Simulation summary

Compound; Symmetry; System; Theory; Remark; Formation enthalpy [eV]
Hf2TaSe3Te3; No. 156; neutral point defect Te_i, 36-atom cell, from the pure elements; r2SCAN+D3(BJ)-ATM; doubtful: it includes the strain energy of another functional's geometry; 1.82
Pt2NiGa; P4/mmm; neutral Pt vacancy, 32-atom cell, from the pure elements; HSE; doubtful: it includes the strain energy of another functional's geometry; 1.62
Zr6CoCl15; No. 229; neutral point defect Vac_Cl (site 1 of 2), 44-atom cell, from the pure elements; r²SCAN; -; 3.88
Zr6N2O; No. 58; neutral point defect Vac_O, 36-atom cell, from the pure elements; GGA-PBEsol; -; 5.67